Calculated properties

Within PET-OMat-S (machine-learned potential), In₄MnMgSe₈ (R3m) is found to have an energy of formation of -0.6 eV per atom.

RhAsTe (Pca21) was studied in GGA-PBEsol, where its energy of formation equals -0.5 eV per atom.